| compound | symmetry | theory | real part of the dielectric constant at a wavelength of 633 nm | ε2 at 633 nm |
|---|---|---|---|---|
| BaGeF | R-3m | DFT (r2SCAN) | 12 | 7.6 |
| Y2Pd4Al5 | Fmmm, No. 69 | DFT (r2SCAN) | -4.5 | 16 |
| CaAu10Ga2 | Fmmm, No. 69 | DFT (r2SCAN) | -17 | 17 |
| CaMg9Rh2 | I41/amd, No. 141 | DFT (r2SCAN) | -12 | 15 |
| MgAgZn2 | P4mm, No. 99 | DFT (r2SCAN) | -27 | 33 |
| Ce6Pd6P17 | I-43m, No. 217 | DFT (r2SCAN) | 16 | 15 |
| BaMg2InSn | P4/nmm | DFT (r2SCAN) | 9.5 | 16 |
| SnN2Te2 | C2/m | r2SCAN+rVV10 | 10 | 5.0 |
| Zr2Co3Sn | P63/mmc | DFT (r2SCAN) | 4.6 | 23 |
| Sr3Ir2Ga9 | Immm | DFT (r2SCAN) | -0.74 | 20 |
| Au2TiSn | P4/mmm | DFT (r2SCAN) | 4.4 | 22 |
| PdAgZn2 | Fm-3m, No. 225 | DFT (r2SCAN) | -15 | 1.5 |
| Ca3Pt4Ge4 | Immm, No. 71 | DFT (r2SCAN) | 2.5 | 15 |
| Ce3Ga | Pm-3m, No. 221 | DFT (r2SCAN) | -9.0 | 30 |
| ScZrPdAu | F-43m, No. 216 | DFT (r2SCAN) | -5.0 | 7.3 |
| VNi6Zn | P4/mmm | DFT (r2SCAN) | -16 | 38 |
| BaAu2Sb2 | P4/nmm, No. 129 | r2SCAN+rVV10 | 3.0 | 16 |
| NdPt2B | P6222, No. 180 | DFT (r2SCAN) | -0.87 | 19 |
| Zn2Ga3Al6 | R-3m | DFT (r2SCAN) | -55 | 22 |
| BaAlSi | P63/mmc, No. 194 | DFT (r2SCAN) | 10 | 9.9 |
| Ba8Pd3Au2 | Cmmm, No. 65 | DFT (r2SCAN) | -1.8 | 7.2 |
| BaRuInP | P4/nmm, No. 129 | r2SCAN+rVV10 | -4.7 | 9.5 |
| Sc4AlC2Sb | P-6m2 | DFT (r2SCAN) | -2.3 | 13 |
| BaLaCu10 | Pmmm, No. 47 | DFT (r2SCAN) | -6.2 | 9.5 |